crystal, space group, theory, magnetic moment per atom [μB per atom]
sodium hexafluoroarsenate, "Cm, no. 8", r2SCAN meta-GGA, 0.0
Ca3NbON3, "R3m, no. 160", r2SCAN+rVV10, 0.0
Li2MgGe, "F-43m, no. 216", HSE06 hybrid DFT, 0.0
Li2RaBi2, "P4/nmm, no. 129", r2SCAN+rVV10, 0.0
ordered AgCd0.5Zn0.5, "Fm-3m, no. 225", r2SCAN meta-GGA, 0.0
LaPaO4, I41/amd, r2SCAN meta-GGA, 0.0
SrICl3, "R3m, no. 160", r2SCAN+rVV10, 0.0
BaAuIn3, "I4mm, no. 107", r2SCAN meta-GGA, 0.0
CoAlV2O8, "Cm, no. 8", r2SCAN meta-GGA, 0.0
CsAu2F7, "P1, no. 1", r2SCAN meta-GGA, 0.0
Y2SiCl2, P63mc, r2SCAN+rVV10, 0.0
potassium indium tungstate, "P-3m1, no. 164", r2SCAN meta-GGA, 0.0
Ni3TlN, Pm-3m, DFT (PBEsol), 0.0
LaY2B6C3, "R-3m, no. 166", r2SCAN meta-GGA, 0.0
Ca2PdH4, "I4/mmm, no. 139", r2SCAN+rVV10, 0.0
Cs2(NH2)F, Cm, r2SCAN+rVV10, 0.0
Rb2ScInO4, "R-3m, no. 166", r2SCAN meta-GGA, 0.0
Zr5Os, "C2/m, no. 12", r2SCAN+rVV10, 0.0
Cs2CaSnO4, "P2/c, no. 13", r2SCAN meta-GGA, 0.0
LiLaBiSb, "Cmcm, no. 63", r2SCAN+rVV10, 0.0
SrIrPH, "P3m1, no. 156", r2SCAN+rVV10, 0.0
TeO2, Fdd2, HSE06 hybrid DFT, 0.0
Sc2IrAu, "Fm-3m, no. 225", r2SCAN meta-GGA, 0.0
BaSb2O4, "P2_1/m, no. 11", r2SCAN meta-GGA, 0.0
cubic barium yttrium tantalate, -, HSE06 hybrid DFT, 0.0
ThCr2Si2-type BaRu2As2, "I4/mmm, no. 139", r2SCAN meta-GGA, 0.0
rutile nickel fluoride, "P4_2/mnm, no. 136", r2SCAN+U, 0.0
Ca3PbSe, Pm-3m, r2SCAN+rVV10, 0.0
cesium silver antimony chloride double perovskite, "Fm-3m, no. 225", r2SCAN meta-GGA, 0.0
Rb2K5ZnSn, "P-6m2, no. 187", r2SCAN meta-GGA, 0.0
LiSb2Te, "P-3m1, no. 164", r2SCAN meta-GGA, 0.0
Ag3O, "R-3, no. 148", r2SCAN meta-GGA, 0.0